Hf$_2$Nb$_3$WN$_6$ (space group P3m1, no. 156), neutral vacant Nb site (VNb) (site 2 of 3), 48-atom supercell by PBE -> average DOS within approximately ±0.4 eV of the Fermi level 0.361 states/eV per atom
SrPt$_3$O$_4$ (space group Pm-3n, no. 223) by LDA -> average DOS within approximately ±0.4 eV of the Fermi level 0.228 states/eV per atom
Si2CGe (space group P-4m2), Al substituting for Si (next to 4 C), 6.25% Al by PBEsol -> average DOS within approximately ±0.4 eV of the Fermi level 0.138 states/eV per atom
SnPtSe$_4$ (space group P-3m1, no. 164), neutral Sn on the Se site (SnSe) (next to 3 Pt), 24-atom supercell by r2SCAN -> average DOS within approximately ±0.4 eV of the Fermi level 0.264 states/eV per atom